| formula | symmetry | case | functional | result | measured |
|---|---|---|---|---|---|
| thortveitite-type scandium disilicate | - | (100) biaxial strain, ε = -1.5% | PBEsol | lowest optical phonon at the zone centre (negative if imaginary) 134.1 cm⁻¹; mean electronic relative permittivity 3.609; long-wavelength refractive index (mean over directions) 1.900 | unstrained Sc2Si2O7 (thortveitite, C2/m): refractive index = 1.756 (single crystal, at 589 nm, least principal value) |
| Zn5SSe4 | R3m, No. 160 | (11-20) biaxial strain, ε = +1.2% | r2SCAN | lowest optical phonon at the zone centre (negative if imaginary) 39.30 cm⁻¹ | - |
| In4NPAs2 | R3m, No. 160 | under uniaxial strain of +2% in the [1-100] direction, other dimensions fixed | r2SCAN | lowest optical phonon at the zone centre (negative if imaginary) 36.39 cm⁻¹ | - |
| FeCoNi | I4mm | - | PBEsol | lowest optical phonon at the zone centre (negative if imaginary) 166.7 cm⁻¹ | - |
| Li2SrSiTe4 | I-42m, No. 121 | (001) biaxial strain, ε = +0.8% | PBEsol | lowest optical phonon at the zone centre (negative if imaginary) 47.32 cm⁻¹ | - |
| ruthenium dioxide (RuO2) | P42/mnm, No. 136 | - | LDA | lowest optical phonon at the zone centre (negative if imaginary) 177.9 cm⁻¹ | - |
| Al2PAs | R3m, No. 160 | - | PET-OMat-S+D3(BJ) (machine-learned potential) | lowest optical phonon at the zone centre (negative if imaginary) 80.47 cm⁻¹ | - |
| Cs2Sb2OTe3 | P1, No. 1 | - | PBEsol | lowest optical phonon at the zone centre (negative if imaginary) 27.24 cm⁻¹; long-wavelength refractive index (mean over directions) 2.820 | - |
| ZnZr5 | P-62m, No. 189 | +0.75% shear deformation between [1-100] and [11-20] | HSE06 | lowest optical phonon at the zone centre (negative if imaginary) 65.37 cm⁻¹ | - |
| calcium chloride (CaCl2) | P-3m1, No. 164 | - | r²SCAN+D3(BJ) | lowest optical phonon at the zone centre (negative if imaginary) 168.5 cm⁻¹; mean lattice thermal conductivity at 300 K 4.789 W/(m K); lattice thermal conductivity across the c axis at 300 K 6.575 W/(m K); mean lattice thermal conductivity at 300 K with a single isotope of each element 4.868 W/(m K) | CaCl2 (Pnnm): thermal conductivity = 0.04 W/(cm K) |
| YTeF | R-3m | - | r2SCAN | lowest optical phonon at the zone centre (negative if imaginary) 29.97 cm⁻¹ | - |
| Hg4SiGe3Te4 | P3m1, No. 156 | (0001) biaxial strain, ε = -2.25% | r2SCAN | lowest optical phonon at the zone centre (negative if imaginary) 35.13 cm⁻¹ | - |